Simulation summary

Crystal & System & Functional & Remark & Initial-state Ga 1s core-level binding energy shift relative to the Ga average in the defect-free film [eV] & Initial-state Ga 1s core-level shift (CLS) from the same atom's binding energy in the pristine structure [eV] \\
\hline
amorphous InGaZnO4 & Ga atom (bonded to 4 O; 2.98 Å from the defect) at interstitial H (charge -1; as H on metal; nearest metals Zn at 1.6 Å, In at 2.0 Å, Zn at 2.5 Å, Zn at 2.5 Å and Ga at 3.0 Å) & r²SCAN & not checked against measurements; a learned potential made the glass; usually not the lowest form at this charge; without the cell's charged background, about 0.2 eV higher per unit of positive charge; with the core hole its sign may differ & -0.29 & 0.04 \\